* AlAu2F6Na [R-3, #148], constrained to the NaAg2AlF6 lattice: PBEsol (remark: doubtful) average electronic part of the relative permittivity 3.572, n_avg (long-wavelength limit, mean over directions) 1.890